Ag3PuI2Cl6 (space group C2/m, No. 12); r2SCAN+U; occupied I 5p band centre relative to E_F: -1.67 eV; per-atom electron population of the occupied Cl(3p) states: 5.4; occupied Cl 3p band centre relative to E_F: -2.85 eV
La5RhAu2N (space group Cmc21, No. 36); r²SCAN; product of resistivity and electron mean free path along the least favourable axis: 66.4 ×10⁻¹⁶ Ω m²
PdAu2Sn3 (space group R-3c, No. 167); r²SCAN; reflectance at a wavelength of 450 nm: 70 %; reflectance at a wavelength of 550 nm: 77 %; reflectance at a wavelength of 633 nm: 76 %; reflectance at a wavelength of 650 nm: 75 %
Tm2SiO5 (space group P21/c); r2SCAN shifted to the HSE06 gap; refractive index at 589 nm in a direction 33° from the a axis: 1.82; n_b(589 nm): 1.83; refractive index at 47° from [001] at a wavelength of 589 nm: 1.84
C6H4N6O8Pb3 (space group C2/c, No. 15); r2SCAN+rVV10; shear modulus G: 11.9 GPa; Young's modulus: 32.2 GPa; Poisson coefficient: 0.35; density: 5.08 g/cm3; K: 32.0 GPa; A_U: 2.9
Sr3Y3MgS8 (space group R-3m); r2SCAN+rVV10; 400–700 nm absorption cross section per volume of a sphere in water in the small-particle limit: 1.0 μm²/μm³; 700–1350 nm absorption cross section per volume of a sphere in water in the small-particle limit: 5.6 μm²/μm³
Cu2InGaO4 (space group P-3m1, No. 164); r2SCAN + spin-orbit coupling; E_g (r2SCAN+SOC): 0.80 eV
C7H5BrN2S (space group P-1, No. 2); r2SCAN+rVV10; average electron effective mass: 5.80 m₀
Al2TiCl8 (space group C2/c, No. 15); r2SCAN+U+rVV10; absolute value of the nuclear quadrupole coupling constant of titanium: 28.5 MHz; highest zero-field quadrupole resonance frequency of the Ti nuclei: 5.98 MHz
CsHIBr (space group Pm, No. 6); HSE06; computed energy gap: 5.0 eV
Tl3Mg2USe6 (space group C2/m, No. 12); r2SCAN+rVV10; computed energy gap: 1.2 eV
MgIr3Ga2 (space group P4/mmm, No. 123); r²SCAN; average Bader charge of Mg: 1.63 e; average Bader charge of Ir: -1.13 e; average Bader charge of Ga: 0.89 e